With r2SCAN+D3(BJ), we obtain for a neutral Ag vacancy (site 1 of 2) in CsRbAg2HfSe4 (P2) (36-atom cell, from the pure elements) an E<sub>form</sub> of 1.31 eV. Calculations on a neutral As vacancy (site 2 of 5) in GaAl<sub>5</sub>PAs<sub>5</sub> (Pmm2, #25) (pure-element reservoirs, 24-atom supercell) with DFT (PBEsol) yield an E<sub>form</sub> of 3.40 eV. Calculations on a neutral Pd vacancy (site 2 of 3) in Ca<sub>4</sub>RhPd<sub>3</sub> (P4/mmm, #123) (pure-element reservoirs, 32-atom supercell) with rev-vdW-DF2 (remark: doubtful: it includes the strain energy of another functional's geometry) yield an E<sub>form</sub> of 1.16 eV. With optB88-vdW, we obtain for a neutral In vacancy (site 1 of 3) in In<sub>5</sub>Sn<sub>2</sub> (C2/m, #12) (28-atom simulation cell, In-rich chemical potentials) (remark: doubtful: it includes the strain energy of another functional's geometry) an E<sub>form</sub> of 0.09 eV. Calculations on neutral antisite Ni on the Ru sublattice (site 2 of 3) in Nb<sub>2</sub>Ru<sub>3</sub>Ni<sub>3</sub>Al<sub>4</sub> (P1, #1) (pure-element reservoirs, 36-atom supercell) with BEEF-vdW (remark: doubtful: it includes the strain energy of another functional's geometry) yield an E<sub>form</sub> of 0.47 eV. Calculations on a neutral S vacancy in SrH<sub>2</sub>S<sub>2</sub> (P-3m1, #164) (pure-element reservoirs, 45-atom supercell) with SCAN+rVV10 (remark: doubtful: it includes the strain energy of another functional's geometry) yield an E<sub>form</sub> of 2.38 eV. Calculations on a neutral Au interstitial defect in trigonal BaSi<sub>2</sub> (27-atom simulation cell, Ba-rich chemical potentials) with AM05 (remark: doubtful: it includes the strain energy of another functional's geometry) yield an E<sub>form</sub> of 1.17 eV. Calculations on a neutral Zr self-interstitial in Hf<sub>2</sub>Zr<sub>2</sub>S<sub>3</sub>Se<sub>5</sub> (P1, #1) (pure-element reservoirs, 48-atom supercell) with MS0 (remark: doubtful: it includes the strain energy of another functional's geometry) yield an E<sub>form</sub> of -1.49 eV. With DFT (r2SCAN), we obtain for a neutral Nb vacancy (4-fold site) in Nb<sub>5</sub>Ge<sub>2</sub>Sb (I4/mcm, #140) (pure-element reservoirs, 32-atom supercell) an E<sub>form</sub> of 1.61 eV. Calculations on a neutral Pd vacancy (next to 3 Si) in Sr<sub>3</sub>Pd<sub>3</sub>Si (P-1, #2) (pure-element reservoirs, 28-atom supercell) with DFT (r2SCAN) yield an E<sub>form</sub> of 2.05 eV. With SCAN+rVV10, we obtain for a neutral Sb vacancy (site 1 of 3) in ordered AlP<sub>0.4</sub>Sb<sub>0.6</sub> (R3m, #160) (pure-element reservoirs, 70-atom supercell) (remark: doubtful: it includes the strain energy of another functional's geometry) an E<sub>form</sub> of 3.17 eV. With PET-OMAD-S (machine-learned potential), we obtain for a neutral Te vacancy (next to 3 Zr) in Hf<sub>4</sub>ZrS<sub>8</sub>Te<sub>2</sub> (P3m1, #156) (pure-element reservoirs, 45-atom supercell) (remark: doubtful: it includes the strain energy of another functional's geometry) an E<sub>form</sub> of 1.75 eV. Calculations on a neutral Nb vacancy (site 1 of 2) in TaNb4C5 (R-3m) (40-atom cell, from the pure elements) with hybrid DFT (HSE06) (remark: doubtful: it includes the strain energy of another functional's geometry) yield an E<sub>form</sub> of 5.00 eV. Calculations on neutral antisite Bi on the P sublattice in Bi<sub>3</sub>PS<sub>3</sub> (P2<sub>1</sub>/m, #11) (pure-element reservoirs, 28-atom supercell) with DFT (r2SCAN) yield an E<sub>form</sub> of 0.76 eV. Calculations on neutral antisite Ta on the Ge sublattice in Ta<sub>4</sub>AlGe (I422, #97) (pure-element reservoirs, 24-atom supercell) with vdW-DF2 (remark: doubtful: it includes the strain energy of another functional's geometry) yield an E<sub>form</sub> of 2.97 eV. Calculations on a neutral Ge vacancy (site 1 of 2) in Al<sub>2</sub>Ge<sub>2</sub>O<sub>7</sub> (P2<sub>1</sub>/m, #11) (pure-element reservoirs, 44-atom supercell) with hybrid DFT (HSE06) (remark: doubtful) yield an E<sub>form</sub> of 9.09 eV. With r2SCAN+D3(BJ), we obtain for a neutral Se-on-S antisite (site 3 of 7) in HfZr3S7Se (P3m1) (36-atom cell, from the pure elements) an E<sub>form</sub> of 0.48 eV. With DFT (r2SCAN), we obtain for a neutral Pt-on-V antisite in V2Pt3 (I4/mmm) (25-atom cell, Pt-rich) an E<sub>form</sub> of -0.42 eV. Calculations on a neutral C self-interstitial in MgSc<sub>2</sub>CSb (P4/mmm, #123) (pure-element reservoirs, 30-atom supercell) with PET-OMat-S (machine-learned potential) yield an E<sub>form</sub> of 1.12 eV. Calculations on a neutral Co vacancy (next to 2 Co and 10 Mn) in Mn<sub>5</sub>Co<sub>3</sub> (Cmmm, #65) (32-atom simulation cell, Mn-rich chemical potentials) with DFT (PBEsol) (remark: doubtful: the cells may be in different spin or electronic states, so their differences needn't come from the stated change) yield an E<sub>form</sub> of 2.72 eV. With hybrid DFT (HSE06), we obtain for a neutral Sb vacancy in Au<sub>7</sub>AgGa<sub>2</sub>Sb<sub>2</sub> (I4/mmm, #139) (pure-element reservoirs, 24-atom supercell) (remark: doubtful: it includes the strain energy of another functional's geometry) an E<sub>form</sub> of 0.43 eV. With r2SCAN+rVV10, we obtain for a neutral Cr self-interstitial in TlCrC<sub>2</sub>O<sub>6</sub> (R-3, #148) (pure-element reservoirs, 30-atom supercell) an E<sub>form</sub> of 2.65 eV. With DFT (PBEsol), we obtain for neutral antisite Zn on the Mg sublattice (site 3 of 3) in Mg<sub>5</sub>CuZn<sub>4</sub> (P4/mmm, #123) (pure-element reservoirs, 40-atom supercell) an E<sub>form</sub> of -0.05 eV. Calculations on a neutral Te vacancy (next to 1 Ga and 5 In) in ordered In<sub>0.625</sub>Ga<sub>0.375</sub>Te (I4/mmm, #139) (pure-element reservoirs, 32-atom supercell) with revTPSS (remark: doubtful: it includes the strain energy of another functional's geometry) yield an E<sub>form</sub> of 1.64 eV.